Simulation summary

formula  space group  case  functional  remark  result
hcp Ca  P63/mmc  (0001) top surface, current in that plane and perpendicular to [11-20], single crystal with fully diffuse surfaces  r²SCAN + a Boltzmann size-effect model  -  thin-film resistivity at 295 K and 5 nm thickness 20.1 μΩ·cm; thin-film resistivity at 295 K and 10 nm thickness 15.2 μΩ·cm; thin-film resistivity at 295 K and 20 nm thickness 12.3 μΩ·cm
bare Mo(110) slab  -  reaction CF3C2H4SH → C3H4F3S* + H* (by C-H scission), 1.12 nm² cell  r²SCAN+rVV10  not checked against measurements  ΔEr for forming the adsorbed products from the non-interacting reactants, with the surface annealed -2.40 eV
free-standing (112) slab of tetragonal (P42/nmc) Hf0.5Zr0.5O2 with 8 cation layers  -  indexed on a 3.6 × 3.6 × 5.2 Å cell, Hf and Zr in alternate planes, with 3 × (O replaced by 2 F) on each face per 37 Å² cell  one-shot HSE06 on r²SCAN+rVV10 orbitals and geometries  not checked against measurements; the film left that phase as it relaxed, and what it became depends on the search; rough, as the bare film leaves this phase  substitution energy per O replaced with 2 F, relative to the clean slab, with HF as reactant and H2O as by-product (negative if exothermic) -1.961 eV
amorphous HfO2 film surface with an areal OH density of 6.7/nm²  -  reaction O-H* + HfI4 → O-HfI3* + HI at a full inhibitor layer of trimethoxy(propyl)silane (bound by Si(nPr)(OMe)3 + H* → SiC5H13O2* + CH4O; 2.5 per nm²), 1.19 nm² cell  r²SCAN+rVV10  not checked against measurements; one patch of a glass that a learned potential made; the separated products may be too high  net reaction energy with reactants and products at infinite separation -0.43 eV
fifth transition state in the aqueous cleavage of the Si-N bond of Si(NH2)3-N(SiH3)2 (a cluster model of silicon nitride) by acid hydrolysis with H3O⁺  -  3 further explicit waters, etchant at 1 mol/L, associative path; at this point: H transfer  ωB97M-V/SMD//B3LYP-D4  -  Wiberg index of the scissile Si–N bond to the leaving group 0.42; IAO charge on the central Si atom 1.72 e; IAO atomic charge on the departing N atom -1.09 e
surface reaction cyclo[CH2CH2CH2CH2CH]* → cyclo[CH2CH2CH2CHCH]* + H* over the Si-terminated (10-12) plane of NbSi2  -  -  r²SCAN+rVV10//rev-vdW-DF2  the same calculation in rev-vdW-DF2 missed its lab check  activation barrier relative to the adsorbed reactant 1.15 eV
gas-phase reaction [Cu(OiPr)]2 → 2 Cu(OiPr)  -  -  ωB97M-V//PBE0-D3(BJ)  not checked against measurements; unsure, as CCSD(T) disagrees  dissociation enthalpy ΔH at 298 K 217.3 kJ mol⁻¹; reaction free energy at 298 K and 1 bar 162 kJ mol⁻¹; reaction free energy at 500 K and 1 bar 122 kJ mol⁻¹; reaction free energy at 700 K and 1 bar 84 kJ mol⁻¹
second transition state in the aqueous oxidation of the Si-C bond of Si(OH)3-CH3 (a cluster model of a low-k organosilicate) by HO2⁻  -  3 further explicit waters, etchant at 1 mol/L, multistep oxidation; at this point: C-O forms, Si-C breaks, O-O breaks and H transfer  ωB97M-V/SMD//B3LYP-D4  probably too high, as this functional overestimates saddles with a long O-O bond  Wiberg index of the scissile Si–C bond to the leaving group 0.44; IAO charge on the central Si atom 1.82 e; IAO atomic charge on the departing C atom -0.77 e
amorphous SiO2 surface with 4.1 F atoms per nm²  -  reaction HfCp(NMe2)3 → Hf(C5H5)(NMe2)2* + NMe2* (opening one of the surface's Si-O bonds; HfCp(NMe2)3 = (cyclopentadienyl)tris(dimethylamido)hafnium), 1.45 nm² cell, gas at 10 Pa  transition-state theory on r²SCAN+rVV10  this method missed its lab check on sticking probabilities; one patch of a glass that a learned potential made; the product can fall back, so it assumes a further step that takes 1 s; the slab has a lower form; with estimated vibrations  log10 of the net turnover frequency in s⁻¹ at 150 °C, neglecting competing reactions -0.4; log10 of the net turnover frequency in s⁻¹ at 250 °C, neglecting competing reactions -3.8; log10 of the net turnover frequency in s⁻¹ at 350 °C, neglecting competing reactions -6.1; log10 of the net turnover frequency in s⁻¹ at 450 °C, neglecting competing reactions -7.7
an isolated pair of neutral Cl and Ba atoms  -  lowest electronic state found, head-on collision, by centre-of-mass energy  scalar-relativistic r²SCAN  not checked against measurements  distance of closest approach at 1000 eV 0.592 Å; distance of closest approach at 3000 eV 0.4014 Å
gas-phase dissociative electron attachment e⁻ + RuMeCl → RuMe + Cl⁻  -  -  CCSD(T)//ωB97X-D3(BJ)  not checked against measurements; a ground state's spin is unsure  thermochemical threshold Eth(0 K) 0.22 eV
amorphous Al2O3 film surface with an areal OH density of 7.2/nm²  -  reaction MoCl5 → MoCl4* + Cl* at a full inhibitor layer of methanesulfonic acid (bound by MeSO3H + OH* → CH3SO3* + H2O; 3.6 per nm²), 1.11 nm² cell, gas at 10 Pa  transition-state theory on r²SCAN+rVV10  not checked against measurements; one patch of a glass that a learned potential made; the slab has a lower form; with estimated vibrations  log10 of the attempt frequency for reaction from the adsorbed state in s⁻¹ at 400 °C 13.2; log10 k_fwd (k_fwd in s⁻¹, adsorbed reactant) at 400 °C -7.3
isolated neutral Sr–Ru diatomic system  -  lowest electronic state found  scalar-relativistic r²SCAN  the basis may hold a barely bound electron too tightly  energy of the second-lowest electron configuration found relative to the lowest at r = 0.4 Å 0.71 eV
CCCHCHCHCHCHO adsorbed on Cu(111)  -  -  rev-vdW-DF2  -  d_min(C–Cu), adsorbate C to surface Cu 1.92 Å; d_min(O–Cu), adsorbate O to surface Cu 2.15 Å; longest C–C bond in the adsorbed species 1.45 Å; intra-adsorbate C–O bond length 1.32 Å
pristine TiN(100)  -  reaction [CH3O]* + Mo(NtBu)2(NMe2)2 → NMe2* + [CH3O]Mo(NtBu)2(NMe2) (Mo(NtBu)2(NMe2)2 = bis(tert-butylimido)bis(dimethylamido)molybdenum) at a full inhibitor layer of trimethoxy(propyl)silane (bound by Si(nPr)(OMe)3 → SiC5H13O2* + CH3O*; 1.7 per nm²), 1.78 nm² cell  rev-vdW-DF2//r²SCAN+rVV10  not checked against measurements  ΔE_rxn (separated reactants → adsorbed products) 0.45 eV; net reaction energy with reactants and products at infinite separation 0.73 eV
Ir  Fm-3m  1/6[11-2](111) slip, under 3% compressive strain along the plane's normal, counting the work against that constant stress  PBEsol on r²SCAN geometries  not checked against measurements  unstable stacking energy, atoms relaxed only perpendicular to the fault plane 893 mJ/m²; GSFE at full slip (normal relaxation only) 388 mJ/m²
non-crystalline In–Ga–Zn oxide with [In]:[Ga]:[Zn] = 1:2:1  -  Zn atom (with a share of the trapped electrons; neighbours O at 1.94, 1.96 and 2.12 Å; nearest metal In at 2.57 Å; 2.65 Å from the defect) at interstitial H (charge -1; as a hydroxyl; nearest metals Ga at 2.5 Å, Ga at 2.6 Å, Zn at 2.6 Å, In at 2.8 Å and Ga at 2.8 Å)  LAK on r²SCAN geometries  such values missed their lab check; a learned potential made the glass; it may ionize in a larger cell; metals trap two of the electrons, and in HSE06 such forms are almost never as stable as charge +1; the sign means little, as η is near 1  electric quadrupole interaction constant C_Q(⁶⁷Zn) -14.3 MHz; EFG asymmetry parameter η 0.90
amorphous Si3N4 surface with 4.3 NH2 nm⁻² and 4.3 NH nm⁻²  -  reaction N-H* + Hf(OtBu)4 → N-Hf(OtBu)3* + tBuOH (Hf(OtBu)4 = tetrakis(tert-butoxo)hafnium) at a full inhibitor layer of acetic acid (bound by AcOH + NH2* → C2H3O2* + NH3; 4.3 per nm²), 1.16 nm² cell, gas at 10 Pa  transition-state theory on ωB97M-V//r²SCAN+rVV10  not checked against measurements; crowded by its periodic images; from a constrained structure, not a true saddle; its edge-sharing tetrahedra may be unusually reactive; one patch of a glass that a learned potential made; the slab has a lower form; with estimated vibrations  Arrhenius activation energy of the surface reaction starting from the adsorbed state at 250 °C 2.24 eV; log10 k_fwd (k_fwd in s⁻¹, adsorbed reactant) at 250 °C -11.5
ordered Ga0.125Al0.875N  Cm  Ta atom occupying an Al lattice site, an ordered alloy, on the 4b site with 4 N neighbours at a mean 1.89 Å, in the growth that favours it most, with chemical potentials relative to the elements of -1.4 eV for Ta and -1.96 eV for Al  r²SCAN with HSE06 band edges  not checked against measurements  defect formation energy at the valence band maximum (q = +2) -3.38 eV; defect formation energy at the valence band maximum (q = +1) 0.01 eV; defect formation energy at the valence band maximum (q = 0) 4.10 eV; defect formation energy at the valence band maximum (q = -1) 9.30 eV; defect formation enthalpy with the Fermi energy at midgap 1.85 eV
TS1 for Si–Ge bond cleavage in SiH(GeH3)F-GeH3 (SiGe cluster model) by aqueous OH⁻  -  3 further explicit waters, etchant at 1 mol/L, associative path; at this point: Si-O forms and 2 H transfers  B3LYP-D4/C-PCM  -  Si–Ge_LG distance (LG: leaving group) 2.389 Å; magnitude of the unstable-mode frequency 740 1/cm; length of the forming Si–O bond 2.490 Å; angle between the forming bond and the leaving-group bond 81 degrees
Hf0.5Zr0.5O2:Cr (12.5 cat%) in the monoclinic P21/c phase with compensating V_O on 3.12% of sites  -  stress-free, one quasi-random Hf14Zr14Cr4O62 cell  HSE06  -  mean static relative permittivity at constant strain 17.4; smallest principal value of εr^S (static) 14.9; intermediate principal static dielectric constant (strain-clamped) 18.0; maximum principal value of the clamped static dielectric tensor (constant strain) 19.5
6-cation-layer unsupported (110) slab of anatase TiO2 (space group I41/amd)  -  bare  r²SCAN+rVV10  not checked against measurements; the k-mesh can miss a band edge  electron affinity measured from the bulk EC to the mean of the two surface vacuum levels 4.64 eV
clean Si(001)-(2×1) surface  -  reaction SbH3(g) → SbH2* + H* (dissociative adsorption) at neighbouring atoms of two dimers in one row (bare Si and bare Si), 2.36 nm² cell  rev-vdW-DF2//r²SCAN+rVV10  r2SCAN+rVV10 missed its lab check on barriers; a state with two lone dangling bonds may have a lower, spin-polarized form  energy barrier measured from the adsorbed state 0.09 eV; transition-state energy relative to the separated reactants -0.53 eV; reverse barrier 1.58 eV
IrGe  Pnma  r2SCAN structure, axes b < a < c  PBEsol + Boltzmann transport with a constant relaxation time  the same calculation in r2SCAN missed its lab check on Hall coefficients for a constant mean free path; so anisotropic that a polycrystal's value can lie far from the mean  295 K ordinary Hall coeff. (low field, B along a, − for electrons, + for holes) 1.06 ×10⁻¹⁰ m³/C; low-field ordinary Hall constant at 295 K for a field applied along the b direction (positive if hole-like) -0.149 ×10⁻¹⁰ m³/C; RH (ordinary, B → 0, B ∥ c, T = 295 K, negative if electron-like) 1.46 ×10⁻¹⁰ m³/C; direction-averaged initial slope dρ_H/dB of the ordinary Hall resistivity at 295 K (negative if electron-like) 0.790 ×10⁻¹⁰ m³/C
aqueous conversion of [PbCl2(H2O)] (trigonal pyramidal, singlet) to [PbCl2] (bent, singlet)  -  balanced by liquid water  LC-ωPBE-D3(BJ)/SMD//B3LYP-D4 with no outer waters  not checked against measurements  standard-state Gibbs free energy change (25 °C) 7.6 kJ mol⁻¹
ZnTe  F-43m  -  r²SCAN + Boltzmann transport (3- and 4-phonon scattering)  well above measurements, though those samples conduct poorly  lattice thermal conductivity at room temperature without isotope scattering 18.8 W/m-K
TiN/Al0.67Sc0.33N/TiN stack in short circuit ((0001)-oriented wurtzite film, Ti-terminated (111) electrodes)  -  8 cation planes thick, ordered alloy with zigzag chains of the rarer cation, rock-salt TiN strained to fit the film, single domain, with 1/3 N added for each outermost cation at its top interface, polarized toward the top interface  PBEsol on r²SCAN+rVV10 geometries  not checked against measurements; the electrode is strained by up to 5.6%; includes any change in the interface's reconstruction  nitridation energy of the stoichiometric interface (relative to N2 at 0 K, uncorrected) -2.08 eV per N added
isolated neutral Ag–Re diatomic system  -  lowest electronic state found  scalar-relativistic r²SCAN  -  energy of the second-lowest electron configuration found relative to the lowest at r = 1.6 Å 0.84 eV; energy of the second-lowest electron configuration found relative to the lowest at r = 1.8 Å 0.09 eV; energy of the second-lowest electron configuration found relative to the lowest at r = 2 Å 0.33 eV; energy of the second-lowest electron configuration found relative to the lowest at r = 2.2 Å 0.37 eV; energy of the second-lowest electron configuration found relative to the lowest at r = 2.4 Å 0.35 eV
the reaction Ru(CH2CHCHCH2)* → Ru(CH2CHCHCH)* + H* on Ru(0001)  -  -  rev-vdW-DF2  this method puts whole depositions too far uphill  reaction energy relative to isolated adsorbed species, without coadsorbate interactions -0.28 eV
COH* dissociation into OH* and C* on the Si-terminated CoSi2(111) surface  -  -  rev-vdW-DF2  this method missed its lab check  activation barrier relative to the adsorbed reactant 0.96 eV
non-crystalline In–Ga–Zn oxide with [In]:[Ga]:[Zn] = 3:1:2  -  mean spectrum of 8 random O atoms, defect-free, quenched sample 3, 1 eV broadening, energy scale calibrated to ZnO's measured peak  LAK with a full core hole on r²SCAN geometries  not checked against measurements; a learned potential made the glass  O K-edge XANES peak cross-section (only peak) 0.95 Mb
SiH2F2_ads → SiH2F_ads + F_ads on silicon-terminated TaSi2(10-12)  -  -  r²SCAN+rVV10//rev-vdW-DF2  the same calculation in rev-vdW-DF2 missed its lab check  activation barrier relative to the adsorbed reactant 0.62 eV; transition-state energy relative to the gas-phase reactant -0.33 eV